Q: What does PET-MAD-S 1.6 (machine-learned potential) give for a neutral Se vacancy defect (next to 2 Bi and 1 In) in Bi2InSe4I (C2/m, No. 12) (supercell size: 24 atoms, reference: pure elements)?
A: The formation energy E_f is 2.04 eV.

Q: What does PBEsol give for a neutral S-on-Hg antisite (site 2 of 2) in CdHg3S2Te2 (Amm2) (32-atom cell, from the pure elements)?
A: The formation energy E_f is 1.59 eV.

Task: estimate the SevenNet-l3i5 (machine-learned potential) result for a neutral Zn-on-Ag antisite in Zr4AgZn (P4/mmm) (24-atom cell, from the pure elements).
Answer: formation energy E_f 0.00 eV

Q: What does r2SCAN+rVV10 give for a neutral native S interstitial in Li2CoGeS4 (Pc, No. 7) (supercell size: 32 atoms, reference: pure elements)?
A: The formation energy E_f is 1.52 eV.

Task: estimate the LDA result for a neutral Sn-on-Au antisite defect in CuAuSn (F-43m, No. 216) (supercell size: 24 atoms, reference: pure elements) (remark: doubtful: it includes the strain energy of another functional's geometry).
Answer: formation energy E_f -0.20 eV

Q: What does PET-OMat-S (machine-learned potential) give for a neutral Ga-on-P antisite defect (site 4 of 7) in Ga5Al2P7 (Cm, No. 8) (supercell size: 42 atoms, reference: pure elements)?
A: The formation energy E_f is 2.77 eV.

Task: estimate the HSE06 result for a neutral Ir-on-Al antisite defect in Zr2Ir2NiCuAl2 (P-4m2, No. 115) (supercell size: 32 atoms, reference: pure elements) (remark: doubtful: it includes the strain energy of another functional's geometry).
Answer: formation energy E_f 1.47 eV

Task: estimate the BEEF-vdW result for a neutral Ag vacancy in AgAu3Cu2Sn2 (Pm) (32-atom cell, from the pure elements) (remark: doubtful: it includes the strain energy of another functional's geometry).
Answer: formation energy E_f -0.24 eV

Q: What does vdW-DF2 give for a neutral native Ga interstitial in Ba2GaAsO (P-1, No. 2) (supercell size: 30 atoms, reference: pure elements) (remark: doubtful: it includes the strain energy of another functional's geometry)?
A: The formation energy E_f is 1.86 eV.

Task: estimate the PET-OMat-S (machine-learned potential) result for a neutral In vacancy defect in InMnTiS3 (Cmcm, No. 63) (supercell size: 36 atoms, reference: pure elements) (remark: not the ground state).
Answer: formation energy E_f 0.16 eV

Q: What does HSE06 give for a neutral Al vacancy defect (9-fold site) in FeAl3Si2 (I4cm, No. 108) (supercell size: 24 atoms, reference: pure elements) (remark: doubtful: it includes the strain energy of another functional's geometry)?
A: The formation energy E_f is 1.27 eV.

Task: estimate the MACE-MPA-0 (machine-learned potential) result for a neutral Pb vacancy defect in YbCuPbSe3 (Cmcm, No. 63) (supercell size: 36 atoms, reference: pure elements).
Answer: formation energy E_f 2.23 eV

Q: What does LDA give for a neutral Se vacancy defect (5-fold site) in K2Se5 (C2/m, No. 12) (28-atom supercell, K-rich conditions) (remark: doubtful: it includes the strain energy of another functional's geometry)?
A: The formation energy E_f is 0.00 eV.

Q: What does r2SCAN give for a neutral native Ca interstitial in Ca6AgGa5 (Cmmm, No. 65) (supercell size: 36 atoms, reference: pure elements) (remark: doubtful)?
A: The formation energy E_f is 2.02 eV.

Task: estimate the r2SCAN result for a neutral Pd-on-Cu antisite defect in ScPdCu (Cmcm, No. 63) (supercell size: 36 atoms, reference: pure elements).
Answer: formation energy E_f -0.78 eV

Task: estimate the HSE06 result for a neutral native K interstitial in KHg2AlS4 (I222, No. 23) (supercell size: 32 atoms, reference: pure elements) (remark: doubtful: it includes the strain energy of another functional's geometry).
Answer: formation energy E_f 0.03 eV

Task: estimate the PBEsol result for a neutral C vacancy defect (next to 6 Ti) in Ti2W2C3 (R3m, No. 160) (supercell size: 28 atoms, reference: pure elements).
Answer: formation energy E_f 1.63 eV

Task: estimate the r2SCAN+rVV10 result for a neutral S-on-Te antisite defect (site 1 of 2) in TeS (P212121, No. 19) (32-atom supercell, S-rich conditions) (remark: doubtful: it includes the strain energy of another functional's geometry).
Answer: formation energy E_f 0.04 eV

Q: What does MACE-MPA-0 (machine-learned potential) give for a neutral H vacancy defect in CsKPdH4 (I-4m2, No. 119) (supercell size: 56 atoms, reference: pure elements)?
A: The formation energy E_f is 0.95 eV.

Task: estimate the optB88-vdW result for neutral interstitial Li in half-Heusler NbIrGe (F-43m, No. 216) (supercell size: 24 atoms, reference: pure elements) (remark: doubtful: it includes the strain energy of another functional's geometry).
Answer: formation energy E_f 0.19 eV

Q: What does HSE06 give for a neutral Ga vacancy defect (7-fold site) in BaCo2Ga3 (Cmcm, No. 63) (supercell size: 24 atoms, reference: pure elements) (remark: doubtful: it includes the strain energy of another functional's geometry)?
A: The formation energy E_f is -2.73 eV.

Q: What does PBEsol give for a neutral Y-on-Bi antisite defect in half-Heusler YPdBi (F-43m, No. 216) (supercell size: 24 atoms, reference: pure elements)?
A: The formation energy E_f is 2.77 eV.

Q: What does r2SCAN give for a neutral In vacancy defect (next to 3 As and 1 P) in In2PAs (Pca21, No. 29) (supercell size: 32 atoms, reference: pure elements)?
A: The formation energy E_f is 2.99 eV.

Q: What does HSE06 give for a neutral Cu vacancy in Cu2Al5 (R-3m) (49-atom cell, Al-rich) (remark: doubtful: it includes the strain energy of another functional's geometry)?
A: The formation energy E_f is 0.66 eV.

Task: estimate the AM05 result for a neutral native Sb interstitial in Sr2Sb2O2S3 (C2/m, No. 12) (supercell size: 27 atoms, reference: pure elements) (remark: doubtful: it includes the strain energy of another functional's geometry).
Answer: formation energy E_f 3.09 eV

Q: What does MS0 give for a neutral Ga vacancy in BaAu2AgGa (I-4m2) (25-atom cell, from the pure elements) (remark: doubtful: it includes the strain energy of another functional's geometry)?
A: The formation energy E_f is 0.96 eV.

Q: What does PBEsol give for neutral interstitial O in Cd7ZnSe5Te3 (P3m1, No. 156) (supercell size: 48 atoms, reference: pure elements)?
A: The formation energy E_f is -0.20 eV.

Task: estimate the PET-OMat-S+D3(BJ) (machine-learned potential) result for a neutral In vacancy defect (next to 4 As) in In2Al4As3Sb3 (P3m1, No. 156) (supercell size: 48 atoms, reference: pure elements).
Answer: formation energy E_f 2.95 eV

Task: estimate the TPSS result for a neutral Zn vacancy defect in CsCl-type TiZn (32-atom supercell, Zn-rich conditions) (remark: doubtful: it includes the strain energy of another functional's geometry).
Answer: formation energy E_f 2.07 eV

Task: estimate the PBEsol result for a neutral Ga vacancy defect (5-fold site) in BaPt2Ga2 (P4/nmm, No. 129) (supercell size: 30 atoms, reference: pure elements).
Answer: formation energy E_f 1.80 eV

Q: What does optB86b-vdW give for a neutral Ti-on-Zr antisite defect (next to 1 Ge and 4 Si) in Zr2Ti2GeSi (P4mm, No. 99) (supercell size: 24 atoms, reference: pure elements) (remark: doubtful: it includes the strain energy of another functional's geometry)?
A: The formation energy E_f is 0.69 eV.

Task: estimate the r2SCAN+rVV10 result for a neutral Ga vacancy in Ti2MnRh2CuGa2 (P-4m2) (32-atom cell, from the pure elements).
Answer: formation energy E_f 3.70 eV